First-principles data

r2SCAN predicts that a (112̄0)-oriented surface of ordered Ga₀.₅Al₀.₅N (P3m1) (GaAlN₂ termination above GaAlN₂) has a theoretical E_gap at the surface of 3.01 eV.
r2SCAN gives a (110)-oriented surface of GdCu₂O₄ (C2/c) (half a layer of Cu termination above GdO) a theoretical E_gap at the surface of 0.00 eV.
r²SCAN+rVV10 gives a (210)-oriented surface of Sr₃LaP₃ (P2₁3) (SrLa termination above P) a theoretical E_gap at the surface of 0.56 eV.
r²SCAN+U gives the (110) surface of α-NiMoO4 (C2/m) (ending in half a plane of O over Mo) a theoretical E_gap at the surface of 3.13 eV.
r2SCAN gives a (111̄)-oriented surface of palladium selenate (PdSeO₄) (C2/c) (O (out of SeO₂) termination above SeO (out of SeO₂) and O) a theoretical E_gap at the surface of 1.68 eV.
r2SCAN gives a (110)-oriented surface of ZrPN₃ (C2/c) (N termination above Zr) a theoretical E_gap at the surface of 2.09 eV.
r2SCAN predicts that a (201)-oriented surface of Li₂MgBr₄ (Cmmm) (Li₂MgBr₄ termination above Li₂MgBr₄) has a theoretical E_gap at the surface of 5.41 eV.
r2SCAN predicts that a (011)-oriented surface of K(H₂SO₄)(HSO₄) (P2₁/c) (2 O termination above H) has a theoretical E_gap at the surface of 6.54 eV.